{"compound": "ZnSn2", "space_group": "I4/mcm, #140", "system": "Mg substituting for Zn (Mg_Zn), substituted fraction x = 1/8", "method": "r2SCAN meta-GGA", "substitution energy E_sub [eV]": -0.4}
{"compound": "Pt2Si", "space_group": "P31m, #157", "system": "Au substituting for Pt (Au_Pt) (11-fold site), substituted fraction x = 1/18", "method": "mBEEF", "remark": "doubtful: it includes the strain energy of another functional's geometry", "substitution energy E_sub [eV]": 0.6}
{"compound": "Y2CS", "space_group": "P63/mmc, #194", "system": "Si substituting for C (Si_C), substituted fraction x = 1/8", "method": "DFT (PBEsol)", "substitution energy E_sub [eV]": 0.8}
{"compound": "hcp Fe", "space_group": "P63/mmc, #194", "system": "substitutional As dopant (As_Fe), substituted fraction x = 1/36", "method": "DFT (PBEsol)", "remark": "doubtful: it relaxed to a cell whose proportions differ from the given one's by over 8%", "substitution energy E_sub [eV]": 0.0}
{"compound": "La3Ir7Rh2", "space_group": "C2/m, #12", "system": "Pd substituting for Rh (Pd_Rh), substituted fraction x = 1/6", "method": "HSE06 hybrid DFT", "substitution energy E_sub [eV]": -0.2}
{"compound": "Au3Cu", "space_group": "Pm-3m, #221", "system": "Nb substituting for Cu (Nb_Cu), substituted fraction x = 1/8", "method": "DFT (PBEsol)", "substitution energy E_sub [eV]": 0.6}
{"compound": "Sc4InAlN6", "space_group": "P2/m", "system": "Cd substituting for Al, 1 in 4", "method": "PET-OMat-S (machine-learned potential)", "substitution energy E_sub [eV]": 3.7}
{"compound": "AgGaSe2", "space_group": "P-4m2, #115", "system": "Cd substituting for Ga (Cd_Ga), substituted fraction x = 1/8", "method": "DFT (PBEsol)", "substitution energy E_sub [eV]": 0.5}